Simulation summary

orthorhombic As2In3P (Immm, No. 71)
functional: r²SCAN
heat of formation: -0.1 eV/atom

monoclinic AlAsPTl (Cm, No. 8)
functional: GGA-PBEsol
heat of formation: -0.1 eV/atom